Computed values

r2SCAN + SOC gives Na2Ga2O2SeS [#6] an electronic band gap at the r2SCAN+SOC level of 2.92 eV.
r2SCAN meta-GGA predicts that Sr2Pd6GeBi [#12] has a shortest Pd–Ge distance of 2.46 Å, a shortest Pd–Bi distance of 2.71 Å and a shortest Sr–Pd distance of 3.19 Å.